Calculated properties

compound  theory  remark  std. dev. over samples of the (+1/-1) CTL (lowest-energy site per charge state, hydride sites only at charge -1) [eV]  standard deviation over samples of the +1/-1 transition level, between each charge's most stable site [eV]
hydrogen interstitial (H_i) in amorphous In-Ti oxide with In:Ti = 5:1  HISS  a learned potential made the glass; not checked against measurements; single trapped electrons weren't searched, and may be lower in hybrids  0.17  0.06